Relaxed structures from a DFT study of Se on As's site at the As core of the 90° Shockley partial in GaAs (F-43m)

They can include metastable forms and reference structures, such as a clean host or a free molecule. Learned potentials proposed many of the starting structures, and made any amorphous part.

The defect in the dipole's cell (As287Ga288Se, charge -1), relaxed in r2SCAN:
576
Lattice="19.6274 -19.6999 0.0151 21.968 19.6999 -0.0305 0 0 16.0337" pbc="T T T"
As 20.431 -16.83 0.026
Ga 22.721 -16.004 0.02
As 15.679 -13.536 0.025
As 22.619 -13.548 0.012
Ga 17.999 -12.713 0.022
As 10.982 -10.26 0.028
As 17.967 -10.251 0.013
Ga 13.314 -9.418 0.005
Ga 20.286 -9.436 0.007
As 20.319 -6.976 0.004
Ga 29.455 -6.26 0.005
Ga 8.596 -6.119 0.022
Ga 15.701 -6.139 0.002
As 8.504 -3.662 0.024
As 36.187 -3.73 0.044
Ga 3.81 -2.869 0.024
Ga 18.188 -2.866 -0.004
As 18.533 -0.421 -0.005
As 38.147 -0.426 0.017
Ga 1.114 0.411 0.038
As 35.442 2.824 0.026
As 21.144 2.873 -0.011
Ga 37.75 3.701 0.013
Ga 16.642 3.758 -0.006
As 30.613 6.079 0.02
As 16.71 6.194 -0.001
As 23.585 6.16 -0.009
Ga 32.947 6.947 0.012
Ga 19.003 7.001 -0.008
Ga 25.918 6.968 -0.004
As 19.019 9.448 -0.001
As 25.949 9.431 -0.002
Ga 14.422 10.228 0.015
Ga 21.318 10.27 -0.007
Ga 28.276 10.253 0.01
As 21.277 12.723 -0.005
As 28.248 12.718 -0.001
Ga 16.662 13.523 0.01
Ga 23.581 13.543 -0.007
As 23.473 15.997 -0.009
Ga 18.825 16.821 0.004
Ga 31.758 -3.079 0.11
Se 31.536 -0.649 0.125
As 3.456 -0.418 0.088
Ga 7.913 0.396 0.063
Ga 35.787 0.352 0.138
Ga 30.598 3.583 0.059
As 14.388 12.669 0.051
Ga 13.888 0.622 0.267
Ga 11.645 0.611 1.304
Ga 12.177 -6.051 1.947
As 12.24 -3.569 1.854
Ga 24.328 0.42 1.921
As 10.973 2.933 1.895
Ga 8.706 7.012 1.943
As 16.983 -16.822 2.036
Ga 19.282 -15.991 2.031
As 19.171 -13.536 2.022
As 26.048 -13.508 1.989
Ga 14.476 -12.745 2.031
Ga 21.475 -12.719 2.015
As 14.468 -10.261 2.017
As 21.435 -10.263 2.009
As 28.308 -10.256 1.981
Ga 30.619 -9.498 1.993
Ga 9.819 -9.394 2.034
Ga 16.801 -9.432 2.019
Ga 23.736 -9.438 2.005
As 30.605 -7.072 1.992
As 16.838 -6.963 2.02
As 23.758 -6.986 2.001
As 9.828 -6.901 2.021
Ga 19.174 -6.151 2.01
Ga 26.061 -6.181 1.993
As 5.026 -3.673 2.035
As 19.302 -3.69 2.012
As 26.15 -3.726 1.987
Ga 21.64 -2.857 1.993
Ga 28.452 -2.937 1.991
Ga 14.682 -2.808 1.978
As 28.762 -0.481 1.967
As 21.969 -0.409 1.978
Ga 17.498 0.415 2.024
Ga 39.286 0.418 2.002
As 4.241 2.869 2.009
As 17.717 2.873 1.997
As 24.641 2.868 1.977
Ga 34.209 3.565 2.04
Ga 20.02 3.704 1.995
Ga 27.02 3.655 1.984
Ga 6.494 3.751 1.965
Ga 13.214 3.824 1.965
As 27.094 6.128 1.992
As 34.11 6.069 2.012
As 13.271 6.243 1.994
As 20.127 6.16 1.996
Ga 29.447 6.925 2.03
Ga 15.573 6.998 2.002
Ga 22.437 6.989 1.995
As 15.577 9.435 2.012
As 22.471 9.447 1.998
As 29.467 9.418 2.012
Ga 17.865 10.259 2.002
Ga 24.787 10.27 1.999
As 17.823 12.706 2.005
As 24.76 12.731 2
Ga 20.111 13.535 2
Ga 27.079 13.566 2.005
As 20 15.983 1.997
Ga 22.281 16.816 1.993
As 21.975 19.273 2
Ga 32.871 -6.209 2.072
As 32.861 -3.763 2.148
Ga 7.346 -2.794 2.07
Ga 35.101 -2.797 2.05
As 15.21 -0.398 2.056
As 34.531 -0.436 2.068
Ga 4.654 0.42 2.076
As 31.758 2.733 2.091
As 7.037 -0.34 2.208
Ga 31.092 0.358 2.353
As 11.756 -0.361 3.633
Ga 11.191 -2.75 3.915
Ga 27.628 0.389 3.908
Ga 35.877 0.375 3.881
Ga 9.861 3.802 3.925
As 9.85 6.234 3.939
As 20.441 -16.826 4.035
Ga 22.732 -15.999 4.031
As 15.69 -13.535 4.029
As 22.62 -13.547 4.019
Ga 18.007 -12.713 4.024
Ga 24.911 -12.725 4.008
As 10.981 -10.266 4.032
As 17.974 -10.255 4.018
As 24.865 -10.278 4.005
Ga 27.16 -9.479 3.991
Ga 13.304 -9.389 4.011
Ga 20.29 -9.439 4.013
As 20.323 -6.982 4.009
As 27.155 -7.046 3.995
As 13.321 -6.899 3.987
Ga 29.464 -6.331 3.995
Ga 22.634 -6.154 4.003
Ga 15.678 -6.108 4.022
Ga 8.673 -6.004 4.032
As 29.461 -3.92 3.975
As 22.751 -3.699 3.997
As 36.23 -3.737 4.017
As 15.775 -3.641 4.029
As 8.7 -3.496 4.037
Ga 3.785 -2.88 4.029
Ga 25.065 -2.88 3.988
Ga 18.156 -2.846 4.013
As 3.452 -0.424 4.03
As 25.329 -0.427 3.971
As 38.216 -0.422 4.016
Ga 1.134 0.418 4.017
Ga 14.054 0.398 4.043
Ga 20.863 0.424 4.012
As 28.155 2.812 4.011
As 35.461 2.833 4.034
As 14.287 2.872 3.952
As 21.154 2.875 3.995
As 7.577 2.997 3.994
Ga 16.581 3.69 3.994
Ga 23.489 3.703 3.984
Ga 37.763 3.707 4.006
As 16.681 6.147 4.002
As 23.597 6.165 3.992
Ga 32.947 6.938 4.016
Ga 12.139 7.022 3.996
Ga 18.98 6.972 3.998
Ga 25.93 6.984 3.991
As 12.131 9.449 3.999
As 19.007 9.424 4
As 25.971 9.455 3.998
Ga 14.431 10.232 4.014
Ga 21.306 10.256 4.002
Ga 28.304 10.294 4.006
As 14.407 12.667 4.033
As 21.268 12.71 4.003
As 28.307 12.78 4.002
Ga 16.681 13.52 4.011
Ga 23.57 13.533 4.002
As 23.456 15.986 4
Ga 18.86 16.822 4.008
As 18.517 -0.402 4.069
Ga 30.595 3.562 4.094
As 30.609 6.064 4.054
Ga 31.676 -3.038 4.177
Ga 8.073 0.607 4.295
As 31.206 -0.642 4.707
Ga 10.312 0.6 5.33
As 28.888 -0.619 5.737
As 34.871 -0.451 5.941
As 10.944 2.923 5.906
As 16.977 -16.821 6.047
Ga 19.281 -15.994 6.042
As 19.169 -13.537 6.032
As 26.047 -13.505 6.026
Ga 14.513 -12.701 6.028
Ga 21.474 -12.721 6.026
As 21.434 -10.265 6.02
As 28.31 -10.259 5.995
As 14.485 -10.233 6.013
Ga 30.611 -9.477 6.019
Ga 9.818 -9.396 6.033
Ga 16.816 -9.422 6.02
Ga 23.735 -9.442 6.008
As 16.851 -6.963 6.012
As 23.755 -6.991 6.007
As 30.607 -7.049 6.021
As 9.827 -6.903 6.034
Ga 19.183 -6.15 6.012
Ga 26.061 -6.199 6
Ga 12.173 -6.052 6.011
As 26.134 -3.752 5.995
As 5 -3.703 6.025
As 19.309 -3.695 6.005
As 12.226 -3.564 6.008
Ga 28.438 -3.018 5.959
Ga 21.643 -2.863 6.001
Ga 35.099 -2.915 6.016
Ga 7.306 -2.814 6.021
As 21.968 -0.415 6.009
Ga 24.281 0.44 5.984
Ga 39.329 0.427 6.003
As 4.236 2.875 6.024
As 17.695 2.871 6.005
As 24.621 2.883 5.996
Ga 13.234 3.716 5.966
Ga 20.013 3.693 5.996
Ga 26.982 3.697 5.982
Ga 34.266 3.685 6.037
Ga 6.5 3.753 6.024
As 34.162 6.15 6.02
As 13.259 6.166 5.984
As 20.122 6.153 6.002
As 27.08 6.158 6.003
Ga 8.711 7.002 5.96
Ga 15.553 6.975 6.003
Ga 22.435 6.978 5.997
Ga 29.43 6.956 6.029
As 15.569 9.419 6.015
As 22.467 9.436 6.004
As 29.46 9.438 6.016
Ga 17.864 10.238 6.005
Ga 24.784 10.255 6.003
As 17.832 12.683 6.003
As 24.75 12.714 6.004
Ga 20.116 13.53 6.011
Ga 27.067 13.543 6.001
As 20.015 15.983 6.01
Ga 22.296 16.822 6.012
As 22.032 19.286 6.017
Ga 32.902 -6.271 6.065
As 32.88 -3.84 6.117
Ga 14.637 -2.778 6.056
As 6.755 -0.403 6.101
Ga 4.474 0.411 6.069
Ga 17.321 0.425 6.066
As 31.933 2.811 6.123
As 14.929 -0.328 6.195
Ga 32.623 0.432 6.392
As 10.2 -0.388 7.64
Ga 27.877 0.417 7.845
Ga 10.813 -2.775 7.917
As 25.486 -0.419 7.915
Ga 35.939 0.378 7.94
Ga 9.874 3.77 7.926
As 20.44 -16.826 8.049
Ga 22.728 -15.997 8.041
As 15.683 -13.531 8.039
As 22.628 -13.539 8.03
Ga 18.004 -12.71 8.037
Ga 24.909 -12.68 8.018
As 10.981 -10.253 8.043
As 17.969 -10.249 8.029
As 24.879 -10.236 8.014
Ga 13.314 -9.415 8.02
Ga 20.289 -9.434 8.023
Ga 27.183 -9.438 7.998
As 20.321 -6.974 8.02
As 27.201 -6.99 8.005
As 13.352 -6.942 7.994
Ga 22.638 -6.152 8.012
Ga 29.506 -6.202 8.017
Ga 8.595 -6.117 8.039
Ga 15.7 -6.138 8.019
As 36.228 -3.784 8.011
As 8.503 -3.661 8.041
As 15.827 -3.681 8.011
As 22.759 -3.691 8.006
As 29.565 -3.747 8.002
Ga 3.815 -2.871 8.047
Ga 18.184 -2.864 8.013
Ga 25.079 -2.862 7.989
As 18.527 -0.419 8.013
As 38.245 -0.433 8.011
Ga 20.845 0.428 7.995
As 35.455 2.823 8.039
As 7.632 2.877 8.004
As 21.14 2.877 8.006
As 28.188 2.855 7.96
As 14.362 3.003 8.003
Ga 23.474 3.71 7.999
Ga 37.765 3.709 8.026
Ga 16.642 3.76 8.009
As 30.606 6.101 8.031
As 9.842 6.204 7.958
As 16.709 6.196 8.01
As 23.583 6.165 8.008
Ga 12.14 6.981 7.985
Ga 19.003 7.001 8.008
Ga 25.915 6.974 8.011
Ga 32.945 6.955 8.019
As 12.134 9.411 7.992
As 19.019 9.447 8.014
As 25.947 9.435 8.014
Ga 14.43 10.211 8.026
Ga 21.319 10.266 8.011
Ga 28.275 10.254 8.022
As 21.279 12.719 8.016
As 28.247 12.72 8.014
Ga 16.687 13.477 8.007
Ga 23.583 13.54 8.014
As 23.478 15.994 8.015
Ga 18.853 16.801 8.014
As 3.472 -0.419 8.121
Ga 1.141 0.416 8.081
Ga 7.91 0.395 8.082
Ga 30.599 3.614 8.063
As 14.404 12.647 8.058
Ga 31.879 -3.016 8.177
Ga 13.888 0.621 8.284
As 32.446 -0.63 8.675
Ga 11.645 0.609 9.321
As 34.702 -0.605 9.811
As 12.24 -3.567 9.872
As 28.752 -0.473 9.902
Ga 24.322 0.427 9.935
As 10.973 2.931 9.912
As 19.172 -13.534 10.039
As 26.047 -13.509 10.007
Ga 14.473 -12.747 10.043
Ga 21.477 -12.717 10.032
As 14.465 -10.262 10.032
As 21.438 -10.261 10.025
As 28.304 -10.261 9.998
Ga 30.614 -9.512 10.006
Ga 9.819 -9.39 10.05
Ga 16.8 -9.433 10.035
Ga 23.739 -9.434 10.02
As 30.602 -7.087 10.008
As 16.837 -6.964 10.037
As 23.764 -6.982 10.014
As 9.828 -6.898 10.038
Ga 19.173 -6.151 10.025
Ga 26.069 -6.175 10.004
Ga 12.177 -6.049 9.964
As 19.3 -3.69 10.027
As 26.159 -3.718 9.994
Ga 35.106 -3.022 10.029
Ga 21.637 -2.856 10.007
Ga 28.464 -2.933 9.995
Ga 14.682 -2.806 9.996
As 21.965 -0.407 9.991
Ga 17.498 0.418 10.044
Ga 39.277 0.427 10.032
As 4.242 2.868 10.03
As 17.716 2.877 10.014
As 24.638 2.873 9.991
Ga 34.16 3.566 10.029
Ga 20.02 3.707 10.015
Ga 27.014 3.664 9.996
Ga 6.495 3.75 9.983
Ga 13.215 3.821 9.982
As 27.091 6.135 10.007
As 34.103 6.07 10.019
As 13.272 6.239 10.011
As 20.126 6.163 10.016
Ga 29.441 6.94 10.044
Ga 8.704 7.008 9.959
Ga 15.575 6.991 10.018
Ga 22.437 6.989 10.015
As 15.579 9.426 10.03
As 22.47 9.446 10.019
As 29.465 9.428 10.027
Ga 17.868 10.251 10.023
Ga 24.787 10.269 10.02
As 17.825 12.697 10.028
As 24.76 12.729 10.022
Ga 20.113 13.527 10.022
Ga 27.08 13.563 10.025
As 20.002 15.978 10.021
Ga 22.283 16.815 10.017
As 21.966 19.272 10.031
As 16.987 -16.818 10.053
Ga 19.29 -15.988 10.052
Ga 32.889 -6.311 10.104
As 5.028 -3.675 10.058
Ga 7.347 -2.795 10.091
As 15.21 -0.396 10.075
Ga 4.659 0.42 10.106
As 31.704 2.77 10.116
As 32.859 -3.885 10.197
As 7.04 -0.341 10.232
Ga 31.004 0.393 10.34
As 11.757 -0.361 11.651
Ga 11.192 -2.75 11.933
Ga 27.646 0.39 11.889
Ga 9.861 3.799 11.942
As 15.676 -13.546 12.044
As 22.618 -13.548 12.037
Ga 17.998 -12.722 12.041
Ga 24.908 -12.726 12.026
As 10.982 -10.264 12.047
As 17.968 -10.261 12.034
As 24.861 -10.28 12.021
Ga 27.156 -9.483 12.007
Ga 13.305 -9.388 12.028
Ga 20.287 -9.443 12.028
As 20.321 -6.985 12.023
As 27.149 -7.05 12.009
As 13.322 -6.898 12.004
Ga 29.458 -6.34 12.008
Ga 22.633 -6.155 12.015
Ga 15.678 -6.108 12.039
As 29.449 -3.927 11.984
As 22.751 -3.699 12.007
As 15.776 -3.641 12.046
Ga 3.783 -2.88 12.05
Ga 25.064 -2.876 11.995
Ga 18.158 -2.845 12.03
As 25.34 -0.424 11.974
As 38.076 -0.43 11.974
Ga 1.115 0.414 12.048
Ga 20.87 0.423 12.032
Ga 35.695 0.407 11.985
As 28.15 2.818 12.021
As 14.287 2.873 11.97
As 21.156 2.875 12.013
As 35.415 2.854 12.029
As 7.578 2.994 12.011
Ga 16.581 3.691 12.014
Ga 23.491 3.701 12.004
Ga 37.754 3.694 12.016
As 16.68 6.147 12.022
As 9.848 6.23 11.955
As 23.598 6.163 12.012
Ga 32.944 6.941 12.03
Ga 12.138 7.016 12.012
Ga 18.979 6.974 12.02
Ga 25.932 6.981 12.013
As 12.128 9.441 12.015
As 19.004 9.428 12.027
As 25.972 9.452 12.018
Ga 14.436 10.199 12.043
Ga 21.305 10.256 12.024
Ga 28.304 10.293 12.027
As 21.265 12.711 12.028
As 28.308 12.779 12.022
Ga 16.678 13.498 12.041
Ga 23.568 13.532 12.023
As 23.453 15.986 12.023
Ga 18.84 16.816 12.02
As 20.441 -16.828 12.055
Ga 22.732 -16 12.05
Ga 8.674 -6.005 12.05
As 36.217 -3.753 12.067
As 8.702 -3.497 12.055
As 3.44 -0.425 12.054
As 18.521 -0.402 12.087
Ga 14.055 0.399 12.062
Ga 30.572 3.607 12.115
As 30.599 6.094 12.075
As 14.414 12.626 12.077
Ga 31.664 -3.052 12.174
Ga 8.078 0.606 12.315
As 31.135 -0.647 12.59
Ga 10.315 0.6 13.349
As 28.863 -0.629 13.735
As 10.946 2.924 13.924
As 19.158 -13.545 14.049
As 26.044 -13.509 14.043
Ga 14.51 -12.705 14.049
Ga 21.466 -12.728 14.042
As 21.426 -10.271 14.036
As 28.304 -10.266 14.011
As 14.484 -10.236 14.029
Ga 30.606 -9.486 14.033
Ga 16.815 -9.425 14.037
Ga 23.727 -9.448 14.023
As 30.589 -7.061 14.038
As 16.851 -6.964 14.028
As 23.745 -6.997 14.021
Ga 19.184 -6.152 14.028
Ga 26.049 -6.205 14.013
Ga 12.174 -6.053 14.028
As 26.115 -3.757 14.005
As 5.002 -3.704 14.042
As 19.312 -3.696 14.02
As 12.228 -3.565 14.025
Ga 28.419 -3.035 13.971
Ga 21.648 -2.864 14.017
Ga 7.307 -2.815 14.038
As 21.985 -0.417 14.025
Ga 24.306 0.432 14.005
Ga 39.206 0.412 14.019
As 4.237 2.872 14.041
As 17.696 2.87 14.023
As 24.625 2.877 14.015
Ga 13.235 3.718 13.984
Ga 20.014 3.692 14.015
Ga 26.987 3.684 14.006
Ga 6.5 3.751 14.04
As 27.083 6.148 14.024
As 13.259 6.167 14.002
As 20.123 6.152 14.021
As 34.156 6.15 14.036
Ga 8.709 6.997 13.975
Ga 15.554 6.97 14.028
Ga 22.436 6.977 14.016
As 15.57 9.413 14.048
As 22.468 9.435 14.023
As 29.46 9.439 14.039
Ga 17.859 10.247 14.032
Ga 24.785 10.253 14.022
As 17.819 12.697 14.046
As 24.751 12.712 14.022
Ga 20.105 13.54 14.03
Ga 27.067 13.541 14.019
As 19.993 15.996 14.033
Ga 22.277 16.827 14.026
As 21.951 19.285 14.018
As 16.955 -16.826 14.059
Ga 19.268 -16.003 14.055
Ga 9.82 -9.399 14.053
As 9.829 -6.906 14.051
Ga 32.883 -6.283 14.084
As 32.846 -3.85 14.123
Ga 35.061 -2.921 14.064
Ga 14.639 -2.778 14.073
As 34.792 -0.459 14.059
As 6.756 -0.404 14.117
Ga 4.476 0.409 14.084
Ga 17.324 0.424 14.084
As 31.912 2.82 14.118
Ga 34.242 3.686 14.07
Ga 29.429 6.959 14.06
As 14.931 -0.328 14.213
Ga 32.532 0.426 14.24
As 10.202 -0.389 15.657
Ga 10.815 -2.776 15.933
As 25.506 -0.427 15.945
Ga 27.919 0.385 15.898
Ga 9.875 3.772 15.943
Ga 24.899 -12.692 16.034
As 24.863 -10.253 16.03
Ga 27.164 -9.464 16.015
As 27.159 -7.027 16.021
As 13.353 -6.944 16.011
Ga 22.636 -6.154 16.03
As 29.476 -3.832 16.018
As 15.829 -3.682 16.028
As 22.758 -3.694 16.025
Ga 25.079 -2.865 16.012
Ga 20.854 0.423 16.01
As 28.193 2.833 15.985
As 7.633 2.877 16.02
As 14.362 3.004 16.021
Ga 23.477 3.704 16.018
As 9.842 6.206 15.975
Ga 12.139 6.986 16.003
As 12.131 9.416 16.01
